Li₂CaTiO₄ in I4̄2m; DFT-PBEsol; softest optical mode frequency at q = 0 (negative if unstable) 189.7 cm^-1; ε_∞ (isotropic average) 3.820; polarization-averaged long-wavelength refractive index 1.954; optical anisotropy Δn (n_e − n_o) -0.011
LaLuCu₂O₂Se₂ in P4mm; r²SCAN+D4; softest optical mode frequency at q = 0 (negative if unstable) 51.42 cm^-1; ε_∞ (isotropic average) 7.319; polarization-averaged long-wavelength refractive index 2.705
ordered Ba₀.₅Sr₀.₅SnSe₂ in P2/m; DFT-r2SCAN; softest optical mode frequency at q = 0 (negative if unstable) -38.46 cm^-1; ε_∞ (isotropic average) 8.351; polarization-averaged long-wavelength refractive index 2.890
Ba2PSbO6 in Fm-3m; DFT-r2SCAN; softest optical mode frequency at q = 0 (negative if unstable) -161.3 cm^-1